Computed values

formula	space group	case	functional	remark	result
PrBiO<sub>3</sub>	R3c	-	PBEsol, with the gap widened to HSE06's	4f levels left out	optical dielectric constant ε<sub>∞</sub> with the gap opened to match HSE06 4.9; static relative permittivity ε<sub>r</sub> with the bandgap opened to match HSE06 20.1
Sc<sub>2</sub>VMoC<sub>4</sub>	P-6m2	-	r2SCAN	-	average volume per atom 11 Å^3/atom
Sr<sub>2</sub>HgGe	Fm-3m	temperature: 300	r2SCAN	-	c-axis κ<sub>lat</sub> at 300 K from first-principles Boltzmann transport (r²SCAN) 0.94 W m⁻¹ K⁻¹
Mn2NiGa2B2	P2/m	-	r2SCAN	-	E<sub>form</sub> -0.3 eV per atom